Simulation summary

## O-deficient site (V_O) with 2 H added, close to the monoclinic HfO2(001)/a-SiO2 interface, distance to interface 1 = 0.2 Å, in m-HfO2
DFT-HSE06 results
remark: one site in one model; a metastable level; this method missed its lab check
transition level above valence band of monoclinic HfO2 (0/-1): 5.27 eV
transition level above valence band of monoclinic HfO2 (-1/-2): 4.88 eV